Simulation summary

When thermal Mo ALD on Mo(110) with molybdocene dihydride pulsed first and N2O second (doses: 10 Pa for 2 s then 100 Pa for 10 s, with 5 s purges) is calculated with a mean-field microkinetic model on r²SCAN+rVV10//rev-vdW-DF2 (worse than guessing on published processes) (remark: this model missed its lab check; the model has no sink for the precursor's carbon, so any that stays limits growth; saturation is unsure, as dense layers rebuild the surface; self-limited growth, with solid MoO2 favoured), the net GPC (Mo, 300 °C) is 1.7 atoms/nm² and the net GPC (Mo, 400 °C) is 1.6 atoms/nm².